First-principles data

At the DFT (PBE) level, Ir3 O8 V1 (Cmmm) (remark: doubtful) shows a largest single-site spin moment (m_max) of 0.788 μB. At the PET-OMat-S (machine-learned potential) level, ordered Ga0.5Al0.5As (Pmc21) (remark: without LO-TO splitting) shows an ω_max(Γ) of 353 cm-1. At the PET-OMat-S (machine-learned potential) level, ordered Ta0.5Nb0.5Ru (P4/mmm) shows a volume of 16.2 A^3/atom. According to DFT (PBE), Nb1 S1 Se1 (R3m) has an electronic DOS in a window of about ±0.2 eV centered on the Fermi energy of 0.886 states/eV per atom and an average band velocity magnitude at E_F of 2.315 10⁵ m/s. According to SevenNet-0 (machine-learned potential), C1 Si5 Sn2 (P-42m) has a second-order elastic constant C44 of 30.16 GPa, a Voigt-Reuss-Hill Poisson ratio ν_VRH of 0.350, an empirically estimated Vickers hardness of 3.760 GPa, an aggregate compressional wave velocity V_P of 5.178 km s⁻¹, an aggregate shear-wave velocity V_S of 2.485 km s⁻¹ and an elastic Debye temperature θ_D of 306.1 K. According to GFN1-xTB (tight binding), ordered AlP0.75As0.25 (Cm) has an elastic Debye temperature θ_D of 438.1 K. At the DFT (PBEsol) level, Si2 Ti1 W1 (Pmc21) (+3% biaxial strain in the (001) plane) shows a first-shell Ti bond distance (max.) of 2.616 angstrom and a lattice strain Δd/d_0 of the (001) planes of -2.720 %. At the DFT (PBEsol) level, Zr2OsCo3 (R-3m) shows a total magnetic moment per atom of 0.16 μ_B/atom.